Formula, Symmetry, Case, Theory, Result
Ca2Ni2Si, Fdd2, -, DFT (r2SCAN), Ni–Si nearest-neighbor distance 2.30 Å; Ca–Ni nearest-neighbor distance 2.83 Å
Cu3Sb, P63/mmc, -, DFT (r2SCAN), Cu 3d orbital occupancy per atom 9.8; centre of gravity of the occupied Cu 3d states with respect to the Fermi energy -3.41 eV; Sb 5s orbital occupancy per atom 1.8; centre of gravity of the occupied Sb 5s states with respect to the Fermi energy -10.05 eV; Sb 5p orbital occupancy per atom 4.0; centre of gravity of the occupied Sb 5p states with respect to the Fermi energy -4.32 eV
Ni2IrSb, P4/mmm, 193Ir Mössbauer spectrum, DFT (r2SCAN), "δIS (Ir, rel. to Ir metal) -0.51 mm/s"
SrMgIn4, Immm, -, DFT (r2SCAN), ε′(633 nm) -14; Im(ε) at 633 nm 33
Sr2GaSnAs, P21/m, -, r2SCAN+rVV10, g(EF) 0.032 per eV per atom
TiNb3Mo, Cm, -, DFT (r2SCAN), stiffness matrix element C11 232 GPa; stiffness matrix element C12 154 GPa; stiffness matrix element C13 138 GPa; stiffness matrix element C22 236 GPa; stiffness matrix element C23 147 GPa; stiffness matrix element C33 239 GPa
Np2S3, Pnma, -, DFT (r2SCAN), enthalpy of formation -2.18 eV/atom
Sr3P2, P-3m1, -, r2SCAN+rVV10, conduction-band density-of-states effective mass 0.79 m0; electron effective density of states (Nc) at 300 K 1.8e+19 cm^-3; spacing of the two lowest CBs 1.52 eV; hole mass 0.56 m0; hole DOS mass mdh 0.85 m0; effective valence band density of states (300 K) 2e+19 cm^-3
C11H16N4O2S, P-1, -, r2SCAN + spin-orbit coupling, r2SCAN gap with SOC 3.32 eV
InV4Se8, F-43m, -, DFT (r2SCAN), enthalpy of formation -0.93 eV/atom
Sr5Ru4O15, P-3c1, -, DFT (r2SCAN), Ru–O nearest-neighbor distance 1.83 Å; Sr–O nearest-neighbor distance 2.55 Å
BaBr3, P21/m, -, r2SCAN+rVV10, g(EF) 0.11 per eV per atom
Rb2UB2O7, C2/c, -, DFT (r2SCAN), Rb 4p orbital occupancy per atom 6.0; occupied Rb 4p band centre relative to the VBM -8.60 eV; U 6d orbital occupancy per atom 1.7; occupied U 6d band centre relative to the VBM -3.26 eV; U 5f orbital occupancy per atom 2.5; occupied U 5f band centre relative to the VBM -1.61 eV
MnP3O9, Cc, -, r2SCAN+U, stiffness matrix element C44 16.3 GPa; stiffness matrix element C55 33.6 GPa; stiffness matrix element C66 36.0 GPa; stiffness matrix element C15 16.5 GPa; stiffness matrix element C25 -2.9 GPa; stiffness matrix element C35 16.1 GPa
RbSn2Cl5, I4/mcm, -, r2SCAN+rVV10 shifted to the HSE06 gap, direct absorption edge (α = 1 μm⁻¹) 3.88 eV; computed absorption edge offset above Eg 0.10 eV; direct absorption edge (α = 10 μm⁻¹) 3.97 eV; α_dir(589 nm) 0.00 per μm; ideal PCE at 0.5 μm absorber thickness (direct transitions only) 0.1 %
Rb2CeSnTe4, P2/m, -, r2SCAN+rVV10, local magnetic moment on Ce 0.86 μ_B; local magnetic moment on Sn 0.04 μ_B